DFT results

| formula | symmetry | system | method | remark | WF [eV] |
|---|---|---|---|---|---|
| rhombohedral Nb4C3 (11-20) surface | R-3m | 6.2 Å slab | DFT (PBEsol) | - | 3.70 |
| PtCu2 | I4/mmm | (100) surface, 4.1 Å film | rev-vdW-DF2 | doubtful: the cell's symmetry or starting geometry may have kept it from a lower structure | 5.22 |
| CuAl2-type NiTa2 (101) surface | I4/mcm | 3.8 Å slab | DFT-LDA | - | 4.52 |
| Ga3InSe4 | - | Zn on the In site (ZnIn) in a sheet, 1/4 substitution | PBEsol+D3 | doubtful: a missing or small moment may come from starting with too little spin, or none | 5.18 |
| monoclinic GaCo2As (100) surface | P21 | 9.3 Å slab | DFT (PBE) | - | 4.38 |
| orthorhombic Nb2MgO5 (001) surface | Cmcm | 14.7 Å slab | DFT (PBE) | - | 4.27 |
| Nb2CS2 | - | P on the S site (PS) in a sheet, x_P = 25% | BLYP | doubtful | 5.64 |
| tetragonal Cr2WNbN2 (110) surface | P4mm | 4.2 Å slab | DFT (PBE) | doubtful | 4.03 |